Calculated properties

## KCu2Cl4 in Fddd
r²SCAN+U+rVV10 results
electronic density of states at the Fermi level N(E<sub>F</sub>): 0.75 per eV per atom

## monoclinic Cs<sub>3</sub>Sn<sub>2</sub>(SO<sub>4</sub>)<sub>2</sub>Cl<sub>3</sub> in #12
r2SCAN results
dE_g/dP: -79.6 meV/GPa
calculated bandgap volume deformation potential α<sub>V</sub>: 1.49 eV
calculated slope of the minimum direct gap vs. ln(V/V<sub>0</sub>): 1.49 eV
bulk modulus B: 18.8 GPa

## trigonal Ba-Sr-Ca compound Ba<sub>9</sub>Sr<sub>4</sub>Ca<sub>2</sub> in #164
r2SCAN results
remark: metallic, and in good metals electrons carry most of the heat
bulk-to-shear modulus ratio: 1.82
longitudinal speed of sound: 2.41 km s⁻¹
transverse speed of sound: 1.36 km s⁻¹
average speed of sound: 1.51 km s⁻¹
characteristic Debye temperature Θ: 114 K
glass limit of κ<sub>lat</sub>: 0.18 W m-1 K-1

## monoclinic strontium rhodium ruthenium oxide (Sr<sub>2</sub>RhRuO<sub>6</sub>) in #12
r2SCAN results
E<sub>f</sub>: -1.98 eV/atom

## orthorhombic ordered Mg<sub>0.5</sub>Zn<sub>1.5</sub>Cu in #63
r2SCAN results
spectral width of the hyperbolic regime: 0.00 eV
⟨ε<sub>2</sub>^inter⟩ (800–2500 nm): 49

## orthorhombic nickel rhodium germanide (NiRhGe<sub>2</sub>) in #31
r2SCAN results
plasma frequency: 3.51 eV
Fermi-surface rms average of v<sub>F</sub>: 4.56 ×10⁵ m/s
product of electrical resistivity ρ and carrier mean free path λ: 21.7 ×10⁻¹⁶ Ω m²
minimum unscreened plasma frequency: 2.65 eV
ω<sub>p</sub>,max: 4.78 eV
electrical resistivity times electron mean free path (ρ·λ) for transport along the best axis: 13.6 ×10⁻¹⁶ Ω m²

## triclinic C<sub>16</sub>H<sub>13</sub>NO<sub>4</sub> in #2
r²SCAN+rVV10 results
volume: 9.1 Å^3/atom

## C22H18CuEr2N2O18 in P-1, no. 2
r²SCAN+rVV10 results
main component V<sub>zz</sub> of the EFG tensor at N: -5.85 ×10²¹ V/m²
asymmetry parameter of the electric field gradient at N: 0.10
N NQCC (absolute value): 2.89 MHz
highest N NQR frequency: 2.24 MHz
main component V<sub>zz</sub> of the EFG tensor at Cu: -8.71 ×10²¹ V/m²
asymmetry parameter of the electric field gradient at Cu: 0.50

## TlTm2CuS4 in Cmcm
r²SCAN shifted to the HSE06 gap results
refractive index in the long-wavelength limit: 2.57
ion-clamped dielectric constant: 6.61
refractive index at 589 nm: 2.75
long-wavelength Δn: 0.050
birefringence value (Δn) at λ = 589 nm: 0.066
lowest photon energy with direct absorption coefficient α<sub>dir</sub> ≥ 1 μm⁻¹: 2.33 eV

## monoclinic radium copper neptunium selenide (Ra<sub>2</sub>Cu<sub>2</sub>NpSe<sub>5</sub>) in #12
r²SCAN+rVV10 results
Bader volume averaged over Ra sites: 30.3 Å3
Bader volume averaged over Cu sites: 14.6 Å3
Bader volume averaged over Np sites: 20.2 Å3
Bader volume averaged over Se sites: 31.7 Å3

## tetragonal titanium iron palladium antimonide (Ti<sub>2</sub>FePdSb<sub>2</sub>) in #122
r2SCAN results
E<sub>f</sub>: -0.58 eV/atom

## orthorhombic uranium nickel silicide (U<sub>3</sub>Ni<sub>4</sub>Si<sub>4</sub>) in #71
r2SCAN results
density of states at the Fermi level with spin-orbit coupling: 1.06 per eV per atom

## Y2Ni3Rh in R-3m
r2SCAN results
stiffness coefficient c<sub>11</sub>: 202 GPa
stiffness coefficient c<sub>12</sub>: 113 GPa
stiffness coefficient c<sub>13</sub>: 101 GPa
stiffness coefficient c<sub>33</sub>: 207 GPa
stiffness coefficient c<sub>44</sub>: 48.3 GPa
stiffness coefficient c<sub>14</sub>: 11.9 GPa

## V2RhGe in P21/m
r2SCAN results
magnetization M: 0.12 μB per atom

## tetragonal lanthanum iron nickel silicide (LaFeNiSi<sub>2</sub>) in #119
r2SCAN results
magnetization M: 0.00 μB per atom

## Ba3Au4In4 in Immm
r2SCAN results
C<sub>abs</sub>/V of a small sphere in water (400–700 nm): 18 μm²/μm³
C<sub>abs</sub>/V of a small sphere in water (700–1350 nm): 6.1 μm²/μm³